r2SCAN-D4/SMD//B3LYP-D4 gives the aqueous cleavage of the Si-Si bond of Si(SiH3)F2-SiH3 (a cluster model of silicon) by F⁻ (no further explicit waters, etchant at 1 mol/L, associative path) (remark: this method missed its lab check; no saddle was found, so a constrained structure stands in for it; with so few waters the separated reactants lie too high, so the etchant seems too reactive) a G_rel of the 1st TS (forming Si–F bond, 25 °C, zero at separated reactants) of 14.8 kJ/mol and a ΔG‡ of TS2 (Si–Si scission, 25 °C) measured from the separated reactants of -26.4 kJ/mol. HSE06 on r2SCAN+rVV10 geometries gives the 180° domain wall on (010) in polar orthorhombic (Pca21) Zr₀.₉₂₉Ce₀.₀₇₁O₂ (tetragonal order parameter reversed, polar layers in phase, local symmetry Pbca, one randomly generated arrangement with 168 sites) (remark: not checked against measurements) a DW energy of -3 mJ/m². HSE06-D3(BJ)//r2SCAN+rVV10 gives the reaction BH2* + H* → BH* + H2(g) (elimination from an adsorbed fragment; the group's H leaves with the other site's H) at two neighbouring atoms of a step's edge (Si-BH2 and Si-H) on otherwise H-terminated Si(001)-(2×1) with nonrebonded SB steps (4.73 nm² supercell) (remark: not checked against measurements; other bonds change too; the path's product lies well above the lowest) a reaction energy to the separated products of 2.47 eV, a ΔE(ads. products), pre-desorption reaction energy of 2.39 eV and an E_des (product) of 0.08 eV. DD-RSH-CAM predicts that a Nb_Al center in ordered In₀.₅Al₀.₅P in P4̄m2, #115 (remark: a charge may not be stable) has a q_max (stable charge states) of 2 e. DD-r2SCAN predicts that F on O's site next to Nb on Hf's site in monoclinic HfO2 in P21/c (in its lowest form at each charge) (remark: not checked against measurements) has a (+1/0) CTL above the VBM of 4.48 eV, a pressure coefficient of the (+1/0) transition level relative to the valence band maximum of 28 meV/GPa and a pressure coefficient of the (+1/0) transition level relative to the conduction band, as depth below the CBM of -20 meV/GPa. HSE06 on r2SCAN geometries predicts that an In atom (bonded to 6 O; 3.63 Å from the defect) at an O vacancy holding two H (charge 0; as two H on metals; the missing O was bonded to 1 In and 2 Zn; nearest metals Zn at 2.0 Å, In at 2.0 Å, Zn at 2.3 Å, In at 3.2 Å and Ga at 3.5 Å) in a-In–Ga–Zn–O with cation ratio In:Ga:Zn = 3:1:2 (remark: such values missed their lab check, which had only other elements; a learned potential made the glass) has a nuclear quadrupole interaction constant C_Q(¹¹⁵In) of -195 MHz. r2SCAN+rVV10 predicts that the reaction N-H* + BCl3 → N-BCl2* + HCl (first ligand exchange) on TiN(111) with a full monolayer of NH in the next-layer N positions (0.93 nm² supercell) has a length of the newly formed B-N bond in the product of 1.37 Å. r2SCAN on HSE06 geometries predicts that the (Ge_Al–La_Al) defect complex in α-alumina (charge 0, spin 1/2, about C1 symmetry, nucleus: O with 3 Al at 1.84 to 1.96 Å and 1 Ge at 1.94 Å, 1.94 Å from the atom with the most spin) (remark: this charge is never the stable one; in a test radical the isotropic part was over 25% off the all-electron value) has an isotropic hyperfine parameter a for ¹⁷O of -144 MHz and an anisotropic ¹⁷O hyperfine coupling constant b (A∥ = a + 2b) of -23.4 MHz.